Calculated properties

According to DFT-LDA, tetragonal GeO₈SiSn₂ in #119 has a Debye temperature from elastic wave velocities of 548.3 K.
According to DFT (PBEsol), tetragonal GaInS₄Sr in #125 has a Debye temperature from elastic wave velocities of 265.3 K.
At the r2SCAN meta-GGA level, rhombohedral AsGa₂N in #160 shows a Debye temperature from elastic wave velocities of 386.5 K.
According to DFT (PBEsol), SrAg2S2 in I41/amd has a Debye temperature from elastic wave velocities of 211.8 K.
At the DFT (PBEsol) level, tetragonal SSe₂TeZn₄ in #115 shows a Debye temperature from elastic wave velocities of 272.4 K.
According to DFT (PBEsol), wurtzite GaAs in P63mc has a Debye temperature from elastic wave velocities of 331.7 K. When GaAs (F-43m) is measured, the Debye temperature is 344 K (0 K).
According to r2SCAN meta-GGA, triclinic Mg₆S₃Se₂Te in #1 has a Debye temperature from elastic wave velocities of 288.7 K.
At the MACE-MPA-0 (machine-learned potential) level, RbKAuAs in Ama2 shows a Debye temperature from elastic wave velocities of 128.9 K.